monoclinic NbTaP₂ (#8)
functional: PBE
remark: doubtful
shear modulus (Hill average): 111.0 GPa
Young's modulus (Hill average): 280.5 GPa
Poisson's ratio (Hill average): 0.263

rhombohedral WIn₃Al₃O₁₂ (#146)
functional: MACE-MPA-0 (machine-learned potential)
shear modulus (Hill average): 27.77 GPa
Young's modulus (Hill average): 78.60 GPa
highest zone-centre vibration of the computed cell: 846.0 cm⁻¹
energy of mixing from In6WO12 and Al6WO12 in the R-3 structure: 61.71 meV/atom
Poisson's ratio (Hill average): 0.415
longitudinal speed of sound in a polycrystal: 5.557 km/s

orthorhombic NiCoFe₂ (#47)
functional: EAM (force field)
shear modulus (Hill average): 46.17 GPa
Young's modulus (Hill average): 124.8 GPa
Poisson's ratio (Hill average): 0.352
longitudinal speed of sound in a polycrystal: 4.910 km/s
transverse speed of sound in a polycrystal: 2.348 km/s
elastic Debye temperature: 349.6 K

rhombohedral WSiC₂ (#160)
functional: PET-OMat-S (machine-learned potential)
shear modulus (Hill average): 84.60 GPa
Young's modulus (Hill average): 224.7 GPa
elastic constant C11: 354.6 GPa
elastic constant C12: 182.3 GPa
elastic constant C13: 102.1 GPa
elastic constant C33: 479.4 GPa

monoclinic In₂B₃AlAs₆ (#8)
functional: PET-MAD-S 1.6 (machine-learned potential)
shear modulus (Hill average): 51.07 GPa
Young's modulus (Hill average): 126.9 GPa
highest zone-centre vibration of the computed cell: 637.3 cm⁻¹

AlAs
functional: MACE-MPA-0 (machine-learned potential)
shear modulus (Hill average): 35.29 GPa
Young's modulus (Hill average): 93.08 GPa
elastic constant C11: 114.8 GPa
elastic constant C12: 71.03 GPa
elastic constant C44: 48.63 GPa
observed: shear modulus 44 GPa, Young's modulus 116 GPa, C11 119.9 GPa (zincblende), C12 57.2 GPa (zinc blende, 300 K), C44 57.2 GPa (zinc blende, 300 K)

HfW3O8 (P1)
functional: SevenNet-0 (machine-learned potential)
remark: doubtful: it relaxed to a cell whose proportions differ from the given one's by over 8%
shear modulus (Hill average): 46.43 GPa
Young's modulus (Hill average): 127.7 GPa
highest zone-centre vibration of the computed cell: 577.6 cm⁻¹
Poisson's ratio (Hill average): 0.375
longitudinal speed of sound in a polycrystal: 4.801 km/s
transverse speed of sound in a polycrystal: 2.148 km/s

Fe5Co2MnPtNi (Pm)
functional: MACE-MPA-0 (machine-learned potential)
shear modulus (Hill average): 55.44 GPa
Young's modulus (Hill average): 149.8 GPa
highest zone-centre vibration of the computed cell: 249.9 cm⁻¹
Poisson's ratio (Hill average): 0.351
longitudinal speed of sound in a polycrystal: 5.006 km/s
transverse speed of sound in a polycrystal: 2.400 km/s